Computed values

When MoSi2N4 on PbFI is calculated with r2SCAN+rVV10, the interlayer adhesion energy is 14.1 meV Å⁻², the separation between the two sheets is 3.56 Å and the interface dipole barrier is -0.0102 eV.

When Al3Sc(111) on MgF2(110) (rutile structure) is calculated with r2SCAN+rVV10, the separation between the metal and substrate slabs is 2.10 Å.

We ran r2SCAN+rVV10 on Nd2O2Te(103) on BaSnO3(110) and found that its work of interfacial separation is 1.59 J m-2, its shortest nearest-neighbour distance across the interface is 2.11 Å and its potential step due to the interface dipole is -0.442 eV.

When Ag(100) on BiS2(10-1) is calculated with r2SCAN+rVV10, the shortest nearest-neighbour distance across the interface is 2.54 Å and the potential step due to the interface dipole is -0.757 eV.

We ran r2SCAN+rVV10 on monolayer PdSe2 on Ti3C2Cl2 and found that its unrelaxed W_sep is 0.231 J m-2, its sheet-to-surface distance is 3.28 Å, its work function Φ of the contact is 4.56 eV and its vacuum-level shift ΔE_vac upon sheet adsorption is 0.0914 eV.

We ran r2SCAN+rVV10 with HSE06 band edges on 1L-In2Se3-oct/1L-PtO2 (remark: this method failed a lab check: barrier for holes) and found that its valence band offset E_v(bottom layer) − E_v(top layer) is -1.21 eV.

We ran r2SCAN+rVV10 on Cu(111) on Nb3S4(11-20) and found that its work of interfacial separation is 1.38 J m-2, its shortest nearest-neighbour distance across the interface is 2.17 Å and its contact potential difference is 0.196 eV.

We ran r2SCAN+rVV10 on La2AlSb4 (P-4m2) (remark: the crystal is unstable) and found that its exothermicity of the reaction with Mg(s) is 1.19 eV per Mg atom.

We ran r2SCAN+rVV10 with HSE06 band edges on Y3GaO6(110) grown on Tm2O2S(01-11) (remark: 4f levels left out) and found that its valence band offset E_v(film) − E_v(substrate) is -1.77 eV and its conduction band offset E_c(film) − E_c(substrate) is -0.464 eV.

When Ti3AlC2(0001)/LaYO3(110) is calculated with r2SCAN+rVV10 with HSE06 band edges (remark: this method failed a lab check: a barrier's change between two metals on one substrate), the Schottky barrier Φ_n is 1.78 eV and the Schottky barrier Φ_p is 4.57 eV.

We ran r2SCAN+rVV10 on LaB6(111) on Au(111) and found that its work of interfacial separation is 1.92 J m-2, its shortest nearest-neighbour distance across the interface is 2.37 Å and its contact potential difference is -1.24 eV.

We ran r2SCAN+rVV10 with HSE06 band edges on Na3Sb(0001) grown on MnPS3(001) and found that its valence band offset E_v(film) − E_v(substrate) is 2.53 eV and its conduction band offset E_c(film) − E_c(substrate) is 0.435 eV.

As measured, ZrO2 (P21/c) has a shear modulus of 96 GPa (monoclinic, polycrystal, 298 K) and a Young's modulus of 240 GPa (monoclinic, ceramic). We ran DFT (r2SCAN) on monoclinic zirconia and found that its shear modulus G is 92 GPa and its E-modulus is 236 GPa.

When a Ge/SiGe (Ge fraction 0.28125) heterostructure grown on Si0.03Ge0.97(001) is calculated with HSE06+SOC, the conduction band offset E_c(second layer) − E_c(first layer) is -0.536 eV, the valence band offset E_v(first layer) − E_v(second layer) is 0.401 eV, the calculated band gap E_g of the first layer is 0.715 eV and the calculated band gap E_g of the second layer is 0.579 eV.

When P42/mnm RuO2(100) on Fm-3m MgO(100), fit 2 is calculated with r2SCAN+rVV10, the shortest nearest-neighbour distance across the interface is 2.01 Å and the potential step due to the interface dipole is 1.83 eV.

We ran r2SCAN+rVV10 on alpha-selenium dioxide and found that its shear modulus G is 15 GPa and its E-modulus is 38 GPa.

When V2O5(001) grown on PbF2(111) is calculated with r2SCAN+rVV10 with HSE06 band edges, the valence band offset E_v(film) − E_v(substrate) is -1.79 eV and the conduction band offset E_c(film) − E_c(substrate) is -4.39 eV.

When Rb2Te(111) grown on CuGaS2(101) is calculated with r2SCAN+rVV10 with HSE06 band edges, the valence band offset E_v(film) − E_v(substrate) is 1.08 eV and the conduction band offset E_c(film) − E_c(substrate) is 1.42 eV.

We ran r2SCAN+rVV10 on TaGe2(0001) on Ag(111) and found that its work of interfacial separation is 2.25 J m-2, its shortest nearest-neighbour distance across the interface is 2.74 Å and its contact potential difference is 0.0315 eV.

We ran r2SCAN with HSE06 band edges on NiAl on Si(001) (remark: this method failed a lab check: a barrier's change between two nitrides or other such compounds on Si or Ge) and found that its Schottky barrier Φ_n is 0.475 eV and its Schottky barrier Φ_p is 0.644 eV.

When a TiGe2/CdS(10-10) Schottky junction is calculated with r2SCAN with HSE06 band edges (remark: this method failed a lab check: a barrier's change between two contacts on one III–V crystal; this method failed a lab check: a barrier's change between two nitrides or other such compounds on Si or Ge), the Schottky barrier Φ_n is 0.225 eV and the Schottky barrier Φ_p is 1.94 eV.

When Fm-3m Au(111) on R-3m Tl2O(0001) is calculated with r2SCAN+rVV10, the shortest nearest-neighbour distance across the interface is 2.82 Å and the potential step due to the interface dipole is 1.01 eV.

When single-layer α-In2Se3 (octahedral In down)/Sb(0001) is calculated with r2SCAN+rVV10 with HSE06 band edges (remark: this method failed a lab check: a barrier's change between two contacts, against spectra), the Schottky barrier Φ_n is -0.432 eV and the Schottky barrier Φ_p is 1.97 eV.

When Rh2S3(100) on InP(100) is calculated with r2SCAN+rVV10, the work of interfacial separation is 1.40 J m-2, the shortest nearest-neighbour distance across the interface is 2.45 Å and the potential step due to the interface dipole is 0.945 eV.